Simulation summary

| Crystal | Space group | System | Functional | Remark | Result |
|---|---|---|---|---|---|
| diamond cubic silicon | Fd-3m, no. 227 | Te-Sn pair (TeSi–SnSi), total spin moment of 0 μB in the +2 charge state and 1 μB in the +1 charge state | DD-r2SCAN | - | (+2/+1) thermodynamic transition level above the valence band edge 0.71 eV; (+2/+1) thermodynamic transition level below the conduction band edge 0.44 eV |
| LiNbO3-type lithium tantalate | - | substitutional Bi impurity at the Li site (BiLi) | G0W0 from r2SCAN + r2SCAN relaxation energies | spin-orbit coupling matters here, and is left out; an unsure finite-size correction; the host's gap is unsure; not converged with the cell's size; not checked against measurements | (+4/+2) thermodynamic transition level above the valence band edge 1.67 eV |
| Al4Sb3As | P-43m | Ir on Al's site, an ordered alloy | DD-RSH-CAM | spin-orbit coupling matters here, and is left out; less sure for a partly filled d or f shell; a charge may not be stable | (−1/−2) thermodynamic transition level above the valence band edge 1.47 eV; (−1/−2) thermodynamic transition level below the conduction band edge 0.01 eV |
| B-tantalum pentoxide | - | substitutional Sn impurity at the Ta site (SnTa) | G0W0 from r2SCAN + r2SCAN relaxation energies | the carriers may be the host's own; a charge may not be stable; the host's gap is unsure; the carriers probably lie mostly on the host's atoms; not converged with the cell's size; not checked against measurements | (+1/0) thermodynamic transition level above the valence band edge 0.59 eV |
| wurtzite gallium nitride | - | P-Ca pair (PN–CaGa), M_tot = 0 μ_B at q = +3, M_tot = 1 μ_B at q = +2, metastable state at q = +2 | HSE06 | it has rearranged away from the named sites; one charge is never the lowest (negative U); the same atoms are lower as another defect | (+3/+2) thermodynamic transition level above the valence band edge 0.75 eV; (+3/+2) thermodynamic transition level below the conduction band edge 2.46 eV |
| Ge4Se3S | P-1 | In on Ge's site, an ordered alloy, on the 2i site with 1 S + 2 Se neighbours at a mean 2.53 Å | HSE06 | a charge may not be stable; not checked against measurements | (+1/0) thermodynamic transition level above the valence band edge 0.34 eV; (+1/0) thermodynamic transition level below the conduction band edge 1.12 eV; (0/−1) thermodynamic transition level above the valence band edge 0.51 eV; (0/−1) thermodynamic transition level below the conduction band edge 0.95 eV |
| β-silicon nitride | P63/m, no. 176 | Ti-Mg pair (TiSi–MgSi), ground-state structure at each charge state q | DD-r2SCAN | its two charges lie on unlike sites or axes; not checked against measurements | (0/−1) thermodynamic transition level above the valence band edge 1.36 eV; dε(0/-1)/dP, referenced to the VBM 21 meV/GPa; pressure coefficient of the depth of the (0/-1) charge transition level below the conduction band edge -7 meV/GPa |
| amorphous La2O3 with one added Bi atom | - | energetically preferred site of each cell, arithmetic mean over cells | r2SCAN | not checked against measurements; a learned potential made the glass; charge or spin leaves the guest in some cells; a charge between them is left out, as it didn't stay on the guest | (+5/+3) thermodynamic transition level above the valence band edge 0.28 eV |
| amorphous MgSiO3 with one added Zn atom | - | energetically preferred site of each cell, arithmetic mean over cells | HSE06 on r2SCAN geometries | not checked against measurements; a learned potential made the glass | (+2/0) thermodynamic transition level above the valence band edge 3.85 eV |
| monoclinic HfO2 | P21/c | Ca on Hf's site next to a vacancy of O, on the O site with 3 Hf neighbours at a mean 2.08 Å, net spin 0 μB at charge +2 and 1 μB at charge +1, in a metastable form at charge +2 | HSE06 | may be a broken-symmetry spin state; one charge is never the lowest (negative U); the host itself traps this carrier about as well | (+2/+1) thermodynamic transition level above the valence band edge 0.26 eV; (+2/+1) thermodynamic transition level below the conduction band edge 5.46 eV |
| Hf_W-V_Se defect pair in a free-standing 2H-WSe2 monolayer | - | - | dielectric-dependent range-separated hybrid r2SCAN | a charge is only barely stable; such values missed their lab check | (+1/0) thermodynamic transition level above the valence band edge 0.13 eV; (+1/0) thermodynamic transition level below the conduction band edge 2.45 eV; position of the +1/0 defect transition level relative to E_vac -5.64 eV |
| single W interstitial in bond-switching amorphous SiO2 of ordinary density | - | energetically preferred site of each cell, arithmetic mean over cells | DD-PBE0 on r2SCAN geometries | not checked against measurements; the glass is a bond-switching model; this method may prefer other sites | (+2/+1) thermodynamic transition level above the valence band edge 5.57 eV; (+1/0) thermodynamic transition level above the valence band edge 6.29 eV |
| cubic zinc sulfide | - | substitutional Gd impurity at the Zn site (GdZn) | HSE06 + a hydrogenic model with r2SCAN's band mass | the host's gap may be too narrow; this method missed its lab check; 4f levels left out | (+1/0) thermodynamic transition level above the valence band edge 3.34 eV; (+1/0) thermodynamic transition level below the conduction band edge 0.04 eV |
| wurtzite aluminum nitride | P63mc, no. 186 | vacancy-Ga pair (VAl–GaAl), M_tot = 1 μ_B at q = -2, M_tot = 0 μ_B at q = -3, metastable state at q = -2 | DD-r2SCAN | - | (−2/−3) thermodynamic transition level above the valence band edge 3.41 eV; (−2/−3) thermodynamic transition level below the conduction band edge 3.23 eV |
| 4H-SiC | P63mc | As on Si's site next to Cl on C's site, on the hexagonal site of Si and the quasi-cubic site of C, net spin 1 μB at charge +3 and 0 μB at charge +2 | r2SCAN | the pair isn't bound at some charges; this method missed its lab check | (+3/+2) thermodynamic transition level above the valence band edge 0.50 eV; (+3/+2) thermodynamic transition level below the conduction band edge 2.11 eV |
| O_i in amorphous InGaZnO4 | - | at a site where it rests at charge 0 as a peroxide ion, with O bonded to Ga at 1.98 Å, Zn at 2.23 Å, In at 2.25 Å, and O bonded to Ga at 1.97 Å, Zn at 2.43 Å | r2SCAN | a learned potential made the glass; not checked against measurements, and a related check on crystals missed; a single hole may be bound too weakly; one site in one model | (−1/−2) thermodynamic transition level above the valence band edge 0.31 eV |